Formula, Symmetry, Case, Functional, Remark, Result
TiSnS3Se, -, "neutral selenium vacancy (next to 2 Sn and 1 Ti) in a sheet, 36-atom cell", HSE12s, doubtful, calculated maximum gap around the Fermi energy 1.270 eV; calculated E_LUMO − E_HOMO 1.270 eV
NbRuNiAl, #119, "neutral antisite aluminum on the nickel sublattice, 32-atom cell", r²SCAN+rVV10, -, electronic DOS in a window of about ±0.4 eV centered on the Fermi energy 0.574 states/eV per atom